{"formula": "freestanding ZrO2 membrane with (001) faces and 2 cation layers, derived from the monoclinic P21/c polymorph", "case": "per face and per 27 Å² cell: 2 O exchanged, each for 2 F", "xc": "r²SCAN on r²SCAN+rVV10 geometries", "remark": "not checked against measurements; the bare film is only metastable", "energy change from the bare film (per O replaced by 2 F, taking up HF and giving off H2O, negative if favorable) [eV]": -2.453}
{"formula": "isolated slab with 5 metal-atom layers built from bulk P42/nmc HfO2 in the (101) orientation", "case": "2 adsorbed H2O per face per 45 Å² surface unit cell, indices based on a 3.6 × 3.6 × 5.2 Å unit cell", "xc": "one-shot HSE06 on r²SCAN+rVV10 orbitals and geometries", "remark": "the same calculation in r2SCAN+rVV10 missed its lab check; the bare film is only metastable; it may have no barrier to the lower form; only metastable", "energy change from the bare film (per H2O taken up, negative if favorable) [eV]": -1.355}
{"formula": "unsupported 8-cation-layer (101) slab cleaved from ferroelectric o-Hf0.5Zr0.5O2 (Pca21)", "case": "polar c axis, layer-by-layer Hf/Zr ordering, coverage of 1 H2O on each face with 1 H⁺ relocated from the positive to the negative face, both per 37 Å²", "xc": "HSE06 on r²SCAN+rVV10 geometries", "remark": "not checked against measurements; the bare film is only metastable", "energy change from the bare film (per cell, taking up H2O, negative if favorable) [eV]": -4.361}
{"formula": "substrate-free film of 6 cation layers cut parallel to (0001) from a wurtzite-type AlN crystal (P63mc)", "case": "2×2 cell (33 Å²), adsorbed ion pairs at 4 per cell, Cl⁻ on the positive face, H⁺ on the negative face", "xc": "LDA on r²SCAN+rVV10 geometries", "remark": "not checked against measurements; unsure, as the film's gap is nearly or fully closed in r2SCAN+rVV10; includes the effect of the field from its faces' net charge; the bare film is only metastable", "energy change from the bare film (per pair of charges put on the faces, taking up HCl, negative if favorable) [eV]": -3.666}